compound; symmetry; case; functional; result
cubic AlSb; -; vanadium substitutional on aluminum; r2SCAN+rVV10; "Bader charge on V for defect charge state q = 0 1.05 e; Bader charge on V for defect charge state q = -1 0.96 e"
C1 N4 Si2; Aea2, orthorhombic; vanadium substitutional on silicon; DFT-r2SCAN; "Bader charge on V for defect charge state q = +1 2.09 e; Bader charge on V for defect charge state q = 0 1.97 e; Bader charge on V for defect charge state q = -1 1.78 e; Bader charge on V for defect charge state q = -2 1.47 e"